{"compound": "Mg-doped (11-21)[1-100] symmetric tilt GB in hcp Ru", "system": "substitutional at a Ru site 3.2 Å from the GB plane, one solute per 0.84 nm²", "method": "DFT-r2SCAN", "remark": "this method missed its lab check", "segregation energy from a substitutional site in bulk Ru (negative if bound) [eV]": -0.15}